DFT results

| compound | space group | system | functional | remark | result |
|---|---|---|---|---|---|
| orthorhombic SrCaMgP₂ | Cmc2₁ | - | rev-vdW-DF2 | - | CBM effective mass 0.33 m_e |
| monoclinic Mn₂Fe₄PdPtCo₄ | C2/m | - | MACE-MPA-0 (machine-learned potential) | - | Debye temperature from elastic constants 317.3 K |
| hexagonal TaNb₂MoS₈ | P6̄m2 | neutral Nb self-interstitial (Nbᵢ), calculated in a cell of 48 atoms | rev-vdW-DF2 | - | N(E) within ~0.4 eV of E_F 0.370 states/eV per atom; total magnetization of the cell 0.003 Bohr magnetons; largest on-site spin moment 0.000 Bohr magnetons |
| HfTiNbSn | - | (110) slab, ≈12-Å-thick layer | rMS-RPBEl | - | work function 4.27 eV |
| tetragonal Ba₂Pt₃CuGe₄ | P4̄m2 | neutral Pt on the Ge site (PtGe) (site 2 of 3), supercell size: 30 atoms, reference: pure elements | r2SCAN | - | formation enthalpy 0.77 eV |
| monoclinic Mg₅VO₆ | C2/m | - | LDA+U | doubtful | hole eff. mass (directional harmonic avg.) 5.162 m_e |
| orthorhombic ScZr₂In₃ | Cmmm | Sc-site Ti (TiSc), 1 out of 6 | HSE06 | doubtful | total magnetization of the cell 4.879 Bohr magnetons |
| cubic Mg₆In₂N | Fm3̄m | neutral In monovacancy (VIn), calculated in a cell of 72 atoms | r2SCAN+D3(BJ)-ATM | - | N(E) within ~0.4 eV of E_F 0.362 states/eV per atom |
| tetragonal Mn₂IrCo₂PtAl₂ | P4̄m2 | Ir-site Cu (CuIr), 1 out of 4 | r2SCAN | doubtful: it includes the strain energy of another functional's geometry | substitution energy 1.33 eV |
| cubic Cu₄ZnSn | F4̄3m | Sn-site Cd (CdSn), 1 out of 4 | r2SCAN | doubtful | substitution energy 0.21 eV |
| orthorhombic CaLa₂Zn (001) | Immm | 12.3 Å thick film | r2SCAN | - | mean nearest-neighbor separation 3.130 Å; vertical distance between the film's topmost and bottommost nuclei 11.20 Å; minimum nearest-neighbour distance 3.024 Å |
| rhombohedral Y₂Ir₃Ga | R3̄m | - | HSE06 | - | N(E) within ~0.4 eV of E_F 0.444 states/eV per atom |
| trigonal KNaO | P3m1 | - | optB86b-vdW | - | calculated VBM–CBM gap 1.18 eV |
| cubic Ca₆TaO₈ | Fm3̄m | Ca-site Sb (SbCa), 8.33% Sb substitution | r2SCAN | - | N(E) within ~0.4 eV of E_F 0.074 states/eV per atom |
| Zr2Sb | I4/mmm | (100) surface, 10.2 Å film | PBEsol | - | calculated VBM–CBM gap 0.00 eV |
| monoclinic Pd₄AuSn (100) | C2/m | 8.4 Å thick film | HSE06 | doubtful: it includes the strain energy of another functional's geometry | E_surf 1.30 J/m² |